Calculated properties

Formula  Space group  Case  Functional  Remark  Result
substitutional S at the Al site of the Σ5 (310)[001] symmetric tilt grain boundary in CsCl-type RhAl  -  Al-site substitution, d = 0.2 Å from the GB plane, GB area per solute 0.84 nm²  r2SCAN  not checked against measurements; the solute relaxes over 1 Å off that site  solute segregation energy, referenced to a substitutional site in bulk RhAl (negative values favour segregation) -1.94 eV
amorphous InGaZnO4 (cooled at 3 K/ps)  -  In atom (neighbours O at 2.05, 2.07, 2.10 and 2.20 Å; nearest metal Ga at 2.98 Å; 2.12 Å from the defect) at an O vacancy (charge +1; the missing O was bonded to 2 In, 1 Ga and 1 Zn; nearest metals Ga at 1.6 Å, Zn at 2.0 Å, In at 2.1 Å, In at 2.5 Å and Zn at 3.3 Å)  LAK on r²SCAN geometries  a learned potential made the glass; this form is never the stable one in HSE06  spin-up minus spin-down s-electron count in the atomic PAW sphere 0.011 electrons; n<sub>p</sub>↑ − n<sub>p</sub>↓ within the atomic PAW sphere 0.028 electrons; spin-up minus spin-down d occupation in the atom's PAW sphere 0.012 electrons
a 5-atom Rh cluster on W(110)  -  lowest form found, unreacted with the surface  RPBE  the same calculation in r2SCAN+rVV10 missed its lab check  cluster binding energy per atom vs. separated adatoms on the surface (positive = bound) 0.11 eV; energy to remove one atom from the cluster as an isolated adatom 0.19 eV; E<sub>form</sub> per atom (vs. bulk metal) -0.87 eV; average binding energy per atom of the supported cluster, free-atom reference (positive = bound) 5.86 eV; E_3 + E_2 − E<sub>N</sub> (adsorbed clusters, N the total number of atoms) 0.41 eV
reaction C2* → 2 C* on Si-terminated MnP-type RhSi(011) (axes b < a < c)  -  -  rev-vdW-DF2  the surface itself rearranges  d<sub>TS</sub>(C–C) of the breaking bond 1.83 Å; magnitude of the TS imaginary frequency with the slab atoms held fixed 208 1/cm; net charge on the adsorbate at the saddle point (Bader partitioning) -2.27 e; ZPE correction to the forward barrier -0.08 eV
Rh(CH3C(O)CHC(CH2)O)(acac) adsorbed on Rh(111) precovered with 2.5 I per nm²  -  1.57 nm² cell, acac: acetylacetonate  rev-vdW-DF2  this method missed its lab check on clean surfaces  energy of formation from Rh(s), CH<sub>4</sub>(g), H<sub>2</sub>O(g) and H<sub>2</sub>(g) 9.25 eV; change in adsorption energy relative to the clean surface (positive = weaker binding) 0.29 eV
tetragonal Cu-Al compound CuAl<sub>2</sub>  I4/mcm  Al self-interstitial (Al<sub>i</sub>), most stable open-site configuration found, dumbbells excluded  r²SCAN + dilute-defect thermodynamics with r²SCAN vibrations  not checked against measurements  log₁₀ of the thermal-equilibrium defect concentration per lattice site at 400 °C at exact stoichiometry -14.6; log10 of the equilibrium defect site fraction (per lattice site) at 400 °C, 0.2 at.% Al excess -14.0; log10 of the equilibrium defect site fraction (per lattice site) at 400 °C, 0.2 at.% Cu excess -15.3
hydroxylated α-cristobalite SiO<sub>2</sub>(101) with 4.9 single silanols per nm²  -  reaction O-SiMe3* + H → O-SiMe2(CH2)* + H2 (hydrogen abstraction by a radical; following O-H* + SiMe3(NMe2) → O-SiMe3* + HNMe2; the grafted Si is bonded to one O of the surface), surface supercell of 1.63 nm²  r²SCAN+rVV10  -  difference in zero-point energy between the transition state and the adsorbed state -0.08 eV; ΔZPE of the transition state relative to the separated reactants -0.06 eV; ΔZPE_ads before reaction 0.02 eV; ZPE correction to the reaction energy, separated reactants → separated products -0.09 eV
antiparallel bilayer of HfSe2 with its upper layer shifted 5/12 of the cell's long diagonal from AbC CbA stacking  -  under a vertical pressure of 2 GPa, sites lettered from the bottom, anions in capitals, AbC AcB is at 1/3  r²SCAN+rVV10  not checked against measurements  relative stacking energy (enthalpy) with AbC AcB set to zero 14.15 meV per unit cell; interlayer distance between facing atomic planes 2.999 Å; potential step (top vacuum minus bottom vacuum) 54.0 mV